First-principles data

Calculations on an ultrathin sheet of SnSb2Te4 in R-3m (2 layers) with rVV10 yield an EA of 4.56 eV.
With MACE-MPA-0 (machine-learned potential), we obtain for Na3CuO2 in R-3c a ΔEf of -1.19 eV per atom.
Calculations on the (0001) surface of hcp Fe in P63/mmc (9.5 Å film) with LDA (remark: doubtful) yield a mean nearest-neighbour distance of 2.313 Å, a film thickness (nucleus to nucleus) of 7.504 Å and a smallest interatomic separation of 2.299 Å.
Calculations on an ultrathin sheet of diantimony trisulfide in C2/m (1 layer) with SCAN yield an ionisation energy of 6.30 eV.
Calculations on Y2TaNbO8 in P1 with LDA yield an electron effective mass of 1.41 m_0.
Calculations on MgZnTe2 (11-20) in P3m1 (4.4 Å film) with HSE06@PBE yield a computed VBM–CBM gap of 3.61 eV.
With PW91, we obtain for B1 sodium fluoride (001) (4.7 Å film) a computed direct band gap of 5.503 eV. When bulk NaF (NaCl structure, Fm-3m) is measured, the band gap is 11.6 eV.
With r²SCAN, we obtain for Sr3ZrHf2O9 in Cmmm (remark: doubtful: it includes the strain energy of another functional's geometry) a ΔEf of -3.68 eV per atom.